First-principles data

Calculations on electrons in C6H6AgClN4O4 (P-1) with r²SCAN+SOC yield a largest ratio of power factor to scattering time at 300 K of 12 ×10¹⁰ W/(m K² s), a largest ratio of power factor to scattering time at 600 K of 18 ×10¹⁰ W/(m K² s) and a largest ratio of power factor to scattering time at 900 K of 19 ×10¹⁰ W/(m K² s).
With r²SCAN, we obtain for ZnAl$_{2}$Se$_{4}$ (zinc aluminum selenide) (#82) an rms atomic displacement of zinc per Cartesian direction at 0 K of 0.049 angstrom, an rms atomic displacement of aluminum per Cartesian direction at 0 K of 0.052 angstrom and an rms atomic displacement of selenium per Cartesian direction at 0 K of 0.043 angstrom.
With r²SCAN+U, we obtain for K2MnO4 (Pnma) a mean on-site interatomic force constant (IFC) for K of 37 N/m, a mean on-site interatomic force constant (IFC) for Mn of 886 N/m and a mean on-site interatomic force constant (IFC) for O of 236 N/m.
Calculations on alpha-iron orthosilicate (600 K) with r²SCAN+U yield a 50% thermal conductivity accumulation frequency at 100 nm grain size of 84 cm⁻¹ and a 90% thermal conductivity accumulation frequency at 100 nm grain size of 319 cm⁻¹.
With r²SCAN, we obtain for Hf3C2N (Immm) a shortest Hf–C distance of 2.29 angstrom and a shortest Hf–N distance of 2.30 angstrom.
Calculations on Ba$_{4}$OF$_{6}$ (#186) with r²SCAN yield a lattice vibrational free energy at 50 K of 31 meV per atom, a lattice vibrational free energy at 100 K of 26 meV per atom, a lattice vibrational free energy at 200 K of 5 meV per atom, a lattice vibrational free energy at 298 K of -26 meV per atom, a lattice vibrational free energy at 600 K of -166 meV per atom and a lattice vibrational free energy at 1000 K of -410 meV per atom.
With r²SCAN+rVV10, we obtain for FeIn$_{2}$TeSe$_{3}$ (#1) a constant-volume specific heat (Cv, 298 K) of 0.257 J/(g K).
With r²SCAN+U and HSE06, we obtain for Mg30ZnNiO32 (P4/mmm) a static ε$_{r}$ of 10.